ZrTe2 (C2/m), (001) surface, 14.5 Å film | HSE06 (remark: doubtful: it includes the strain energy of another functional's geometry) | surface energy γ: 0.98 J/m^2
ordered Sn<sub>0.6</sub>Ge<sub>0.4</sub>SSe (Cm), 2D sheet, thickness 1 layer | rVV10 | electron band mass: 0.37 m_0
VNbCSn (P-6m2), neutral vanadium vacancy, supercell size: 32 atoms, reference: pure elements | MACE-MPA-0 (machine-learned potential) | formation enthalpy: 2.76 eV
CaPd<sub>2</sub>InGa intermetallic (P4/nmm), (100)-oriented surface, film 4.3 angstroms in thickness | HSEsol | electronic density of states near the Fermi level (within about 0.2 eV): 0.408 states/eV per atom
Tl<sub>2</sub>SeI<sub>4</sub> (I4/mmm), neutral Tl vacancy, supercell size: 28 atoms, reference: pure elements | SevenNet-0 (machine-learned potential) | formation enthalpy: 1.27 eV
In<sub>2</sub>Al<sub>5</sub>P<sub>4</sub>As<sub>3</sub> (R3m), neutral In vacancy (site 2 of 2), 42-atom simulation cell | r2SCAN | mean outward NN displacement Δr around the defect: -0.312 Å | maximum host-atom displacement: 0.450 Å
Cd4HgZn3Se8 (P3m1), Sb substituting for Se (site 4 of 8), 1 in 24 | r2SCAN+D3(BJ)-ATM | ΔE<sub>sub</sub>: 2.64 eV
TaMnFeSn intermetallic (F-43m) | PBEsol | ΔH<sub>f</sub>: -0.16 eV atom⁻¹
IrCoCuAl (F-43m), (110) surface, 6.2 Å film | vdW-DF | E<sub>vac</sub> − E<sub>F</sub>: 4.79 eV
GeGa2O4 (Ama2) | r2SCAN | cell length a: 8.285 Å | unit cell dimension b: 9.780 Å | c-axis lattice parameter: 5.077 Å
TiCoSn intermetallic (P6<sub>3</sub>/mmc), (10-10)-oriented surface, film 11.4 angstroms in thickness | PBEsol | surface energy γ: 2.06 J/m^2
Ta2GaC MAX phase (P63/mmc), Sn substituting for Ta, 1 in 16 | HSE06 | ΔE<sub>sub</sub>: 4.77 eV
YScCr2O8 (I-4m2) | r2SCAN | cell length a: 6.953 Å | c-axis lattice parameter: 6.144 Å | density: 4.091 g/cm³ | average nearest-neighbor distance: 1.780 Å | shortest nearest-neighbor distance: 1.678 Å
ordered As<sub>2</sub>S<sub>1.5</sub>Te<sub>1.5</sub>, Bi substituting for Te (6-fold site) in a sheet, 1 out of 6 | r2SCAN+D3(BJ) (remark: doubtful: it includes the strain energy of another functional's geometry) | ΔE<sub>sub</sub>: 0.67 eV
zirconium cobalt silicide (ZrCo<sub>3</sub>Si<sub>2</sub>) (P6/mmm), neutral Co antisite on the Zr site, supercell size: 36 atoms, reference: pure elements | PBEsol | formation enthalpy: 3.69 eV
francium potassium arsenide (FrK<sub>2</sub>As) (Fm-3m), (110)-oriented surface, film 5.9 angstroms in thickness | r2SCAN | EA: 1.68 eV
Ag<sub>5</sub>Cu<sub>4</sub> intermetallic (R3), Cd substituting for Ag (site 1 of 3), 1 out of 20 | PBEsol | ΔE<sub>sub</sub>: -0.19 eV
Na<sub>2</sub>H<sub>4</sub>InO<sub>4</sub>Cl (P4/nmm) | mBEEF | calculated band-gap energy: 4.23 eV
LiCu<sub>2</sub>SbSe<sub>4</sub> (I-42m) | r2SCAN | cell length a: 5.785 Å | c-axis lattice parameter: 11.23 Å
Ti3W4 (R-3m), (0001) surface, 19.0 Å film | HSE12s | electronic density of states near the Fermi level (within about 0.2 eV): 0.491 states/eV per atom
Zn7S4Se3 (Cm) | DD-RSH-CAM | calculated max. energy gap near E<sub>F</sub>: 3.150 eV | calculated energy separation between the highest filled and lowest empty states: 3.150 eV
Rh<sub>3</sub>Cu intermetallic (C2/m), neutral Cu vacancy, 32-atom simulation cell | HSE06 | electronic density of states near the Fermi level (within about 0.4 eV): 0.893 states/eV per atom
perovskite CaNbO<sub>3</sub> | MACE-MPA-0 (machine-learned potential) | ΔH<sub>f</sub>: -2.91 eV atom⁻¹
VCo3 (Pm-3m), Pd substituting for V, 1 in 8 | PBEsol | electronic density of states near the Fermi level (within about 0.4 eV): 1.239 states/eV per atom